DFT results

| formula | space group | case | method | result |
|---|---|---|---|---|
| Ru2PtPdNi4 | Pmm2 | +2% biaxial strain in the (010) plane | mBEEF | density of states N(E) averaged over approximately E_F ± 0.2 eV 1.625 states/eV per atom |
| Ag2CdGeSe3Te | Cm | -1% uniaxial strain along [100] | MACE-MPA-0+D3(BJ) (machine-learned potential) | atomic volume 27.4 Å³/atom |